First-principles data

When the (10-11) surface plane of Sc4HfAl2 [R-3m, no. 166] (d_slab = 4.1 Å) is calculated with r²SCAN, the mean nearest-neighbour distance is 2.786 Å, the vertical distance between the film's topmost and bottommost nuclei is 3.277 Å and the minimum nearest-neighbour distance is 2.738 Å.

We ran HSE06 on the (010) surface of InGaBP3 [Cm] (9.1 Å film) and found that its mean nearest-neighbour distance is 2.124 Å, its vertical distance between the film's topmost and bottommost nuclei is 7.964 Å and its minimum nearest-neighbour distance is 1.915 Å.

When the (100) surface plane of BiInSe3 [Pnma, no. 62] (d_slab = 9.8 Å) is calculated with HSE06, the mean nearest-neighbour distance is 2.689 Å, the vertical distance between the film's topmost and bottommost nuclei is 13.05 Å and the minimum nearest-neighbour distance is 2.569 Å.

We ran r²SCAN on the (100) surface plane of Y2Sc2Ge2N [I4/mmm, no. 139] (d_slab = 10.6 Å) and found that its mean nearest-neighbour distance is 2.467 Å, its vertical distance between the film's topmost and bottommost nuclei is 8.931 Å and its minimum nearest-neighbour distance is 2.149 Å.

When the (101) surface plane of AgSn4 [P4/nbm, no. 125] (d_slab = 8.8 Å) is calculated with r²SCAN, the mean nearest-neighbour distance is 2.816 Å, the vertical distance between the film's topmost and bottommost nuclei is 6.922 Å and the minimum nearest-neighbour distance is 2.763 Å.

When a sheet of TaV3Te8 [R-3m] (2 layers) is calculated with r2SCAN+D3(BJ), the mean nearest-neighbour distance is 2.710 Å, the z_max − z_min of the atomic positions is 10.64 Å and the avg. interlayer spacing is 6.907 Å.

We ran HSE06 on the (100) surface plane of Li4OBr2 [I4/mmm, no. 139] (d_slab = 3.9 Å) and found that its mean nearest-neighbour distance is 2.074 Å, its vertical distance between the film's topmost and bottommost nuclei is 2.465 Å and its minimum nearest-neighbour distance is 1.838 Å.

When the (110) surface plane of Ag4Cu [P4/mmm, no. 123] (d_slab = 4.0 Å) is calculated with r²SCAN, the mean nearest-neighbour distance is 2.667 Å, the vertical distance between the film's topmost and bottommost nuclei is 3.357 Å and the minimum nearest-neighbour distance is 2.491 Å.

When the (111) surface plane of Nb [Fd-3m, no. 227] (d_slab = 15.4 Å) is calculated with r²SCAN, the mean nearest-neighbour distance is 2.802 Å, the vertical distance between the film's topmost and bottommost nuclei is 13.11 Å and the minimum nearest-neighbour distance is 2.650 Å.

We ran r²SCAN on the (110) surface plane of ordered Ta2W2.5Mo0.5 [P4/mmm, no. 123] (d_slab = 9.0 Å) and found that its mean nearest-neighbour distance is 2.715 Å, its vertical distance between the film's topmost and bottommost nuclei is 6.753 Å and its minimum nearest-neighbour distance is 2.650 Å.

We ran HSE06 on the (001) surface plane of RbBeF3 [P2_12_12_1, no. 19] (d_slab = 6.3 Å) and found that its mean nearest-neighbour distance is 1.789 Å, its vertical distance between the film's topmost and bottommost nuclei is 3.911 Å and its minimum nearest-neighbour distance is 1.502 Å.

We ran HSE06 on the (11-20) surface of BeCdHgS3 [P3m1] (3.9 Å film) and found that its mean nearest-neighbour distance is 2.243 Å, its vertical distance between the film's topmost and bottommost nuclei is 2.637 Å and its minimum nearest-neighbour distance is 2.009 Å.

We ran HSE06 on the (100) surface plane of RbCa2Cl5 [Immm, no. 71] (d_slab = 8.4 Å) and found that its mean nearest-neighbour distance is 2.765 Å, its vertical distance between the film's topmost and bottommost nuclei is 7.272 Å and its minimum nearest-neighbour distance is 2.637 Å.

We ran PBEsol on the (110) surface plane of CoPt3Cu2 [Pmm2, no. 25] (d_slab = 8.7 Å) and found that its mean nearest-neighbour distance is 2.541 Å, its vertical distance between the film's topmost and bottommost nuclei is 6.641 Å and its minimum nearest-neighbour distance is 2.423 Å.

When the (0001) surface plane of Ca3Mg4 [P6_3/m, no. 176] (d_slab = 13.6 Å) is calculated with r²SCAN, the mean nearest-neighbour distance is 3.327 Å, the vertical distance between the film's topmost and bottommost nuclei is 11.15 Å and the minimum nearest-neighbour distance is 3.203 Å.

We ran r²SCAN on the (110) surface plane of ordered Ta0.25Nb0.75Ru [P4/mmm, no. 123] (d_slab = 10.7 Å) and found that its mean nearest-neighbour distance is 2.642 Å, its vertical distance between the film's topmost and bottommost nuclei is 8.991 Å and its minimum nearest-neighbour distance is 2.536 Å.

We ran r²SCAN on the (110) surface of Ca2GaSi [Amm2] (8.9 Å film) and found that its mean nearest-neighbour distance is 2.768 Å, its vertical distance between the film's topmost and bottommost nuclei is 7.523 Å and its minimum nearest-neighbour distance is 2.417 Å.

When the (11-20) surface plane of NaGdSe2 [R-3m, no. 166] (d_slab = 8.3 Å) is calculated with PBEsol, the mean nearest-neighbour distance is 2.787 Å, the vertical distance between the film's topmost and bottommost nuclei is 6.360 Å and the minimum nearest-neighbour distance is 2.720 Å.

When the (110) surface of Zr2TiAu [P4/mmm] (6.6 Å film) is calculated with r²SCAN, the mean nearest-neighbour distance is 2.905 Å, the vertical distance between the film's topmost and bottommost nuclei is 4.502 Å and the minimum nearest-neighbour distance is 2.815 Å.

We ran r²SCAN on the (11-20) surface plane of Ta2Nb2CN [P3m1, no. 156] (d_slab = 9.3 Å) and found that its mean nearest-neighbour distance is 2.117 Å, its vertical distance between the film's topmost and bottommost nuclei is 7.684 Å and its minimum nearest-neighbour distance is 2.025 Å.

When the (110) surface plane of V3Mo [Cmcm, no. 63] (d_slab = 4.9 Å) is calculated with r²SCAN, the mean nearest-neighbour distance is 2.281 Å, the vertical distance between the film's topmost and bottommost nuclei is 3.399 Å and the minimum nearest-neighbour distance is 2.233 Å.

When the (11-20) surface plane of BaIrPtO6 [P312, no. 149] (d_slab = 7.9 Å) is calculated with HSE06, the mean nearest-neighbour distance is 1.944 Å, the vertical distance between the film's topmost and bottommost nuclei is 7.940 Å and the minimum nearest-neighbour distance is 1.711 Å.

When the (11-20) surface plane of In4NP3 [P3m1, no. 156] (d_slab = 10.0 Å) is calculated with r²SCAN, the mean nearest-neighbour distance is 2.372 Å, the vertical distance between the film's topmost and bottommost nuclei is 8.841 Å and the minimum nearest-neighbour distance is 2.049 Å.

We ran r²SCAN on the (11-20) surface of B2PSb [R3m] (8.6 Å film) and found that its mean nearest-neighbour distance is 2.041 Å, its vertical distance between the film's topmost and bottommost nuclei is 7.928 Å and its minimum nearest-neighbour distance is 1.896 Å.

When a (110)-oriented slab of MgCu2In (thickness ≈ 11 Å, Au substituted for the outermost Cu) is calculated with PBEsol, the mean nearest-neighbour distance is 2.700 Å, the z_max − z_min of the atomic positions is 9.699 Å and the nearest-neighbour separation between a substitutional atom and the host film is 2.694 Å.

When the (10-10) surface plane of YRhIn [P-62m, no. 189] (d_slab = 6.4 Å) is calculated with r²SCAN, the mean nearest-neighbour distance is 2.767 Å, the vertical distance between the film's topmost and bottommost nuclei is 4.893 Å and the minimum nearest-neighbour distance is 2.696 Å.

We ran PBEsol on the (010) surface plane of Sc3CoCu2 [Cmmm, no. 65] (d_slab = 20.2 Å) and found that its mean nearest-neighbour distance is 2.656 Å, its vertical distance between the film's topmost and bottommost nuclei is 17.70 Å and its minimum nearest-neighbour distance is 2.563 Å.

We ran PBEsol on a (0001)-oriented slab of Ti6Al2O (thickness t ≈ 9 Å (ordered-cell indices), Hf substitution at the outermost Ti sites) and found that its mean nearest-neighbour distance is 2.269 Å, its z_max − z_min of the atomic positions is 7.308 Å and its nearest-neighbour separation between a substitutional atom and the host film is 2.181 Å.

We ran r²SCAN on the (10-11) surface plane of YNi6Ge6 [P6/mmm, no. 191] (d_slab = 11.5 Å) and found that its mean nearest-neighbour distance is 2.438 Å, its vertical distance between the film's topmost and bottommost nuclei is 10.47 Å and its minimum nearest-neighbour distance is 2.311 Å.

We ran r²SCAN on the (101) surface plane of C16 Al2Cu (d_slab = 3.8 Å) and found that its mean nearest-neighbour distance is 2.456 Å, its vertical distance between the film's topmost and bottommost nuclei is 2.282 Å and its minimum nearest-neighbour distance is 2.435 Å.

We ran r²SCAN on the (010) surface plane of TiAl2 [Pmmn, no. 59] (d_slab = 9.4 Å) and found that its mean nearest-neighbour distance is 2.760 Å, its vertical distance between the film's topmost and bottommost nuclei is 7.611 Å and its minimum nearest-neighbour distance is 2.751 Å.

When the (0001) surface of BaMn3As3 [P63/m] (6.1 Å film) is calculated with PBEsol, the mean nearest-neighbour distance is 2.513 Å, the vertical distance between the film's topmost and bottommost nuclei is 4.294 Å and the minimum nearest-neighbour distance is 2.365 Å.